First-principles data

- Fe3Co8Ni12B6(111) surface in Fm-3m: r2SCAN (remark: on the Co side of (111), O next to Fe, H to Co, Fe and Ni) adsorption energy ΔE_ads of H2O dissociated into neighboring fragments, calculated with r2SCAN -0.30 eV
- TaNb2Au2C2(0001) surface in R-3m: r2SCAN (remark: on (0001), next to Au) adsorption energy ΔE_ads of H2O dissociated into neighboring fragments, calculated with r2SCAN 0.87 eV
- Co3GeSi2(100) surface in P21: r2SCAN (remark: on (100), O next to Co and Ge, H to Co) adsorption energy ΔE_ads of H2O dissociated into neighboring fragments, calculated with r2SCAN 0.26 eV
- Ta2Mo2GaB4(001) surface in Immm: r2SCAN (remark: on (001), O next to Mo, H to Ga and Mo) adsorption energy ΔE_ads of H2O dissociated into neighboring fragments, calculated with r2SCAN -0.97 eV
- MgTi2N2(001) surface in P4/nmm: r2SCAN (remark: on (001), O next to Mg, H to Ti) adsorption energy ΔE_ads of H2O dissociated into neighboring fragments, calculated with r2SCAN -1.88 eV
- Mg2Ti3N2(0001) surface in P63/mmc: r2SCAN (remark: on (0001), next to Mg) adsorption energy ΔE_ads of H2O dissociated into neighboring fragments, calculated with r2SCAN -2.30 eV
- La3Ir2Zn in Pnma, (100) surface: r2SCAN (remark: on (100), O next to La, H to Ir) adsorption energy ΔE_ads of H2O dissociated into neighboring fragments, calculated with r2SCAN -3.06 eV
- Nb3GeC2(10-10) surface in P63/mmc: r2SCAN (remark: on (10−10), O next to Nb, H to C) adsorption energy ΔE_ads of H2O dissociated into neighboring fragments, calculated with r2SCAN -0.58 eV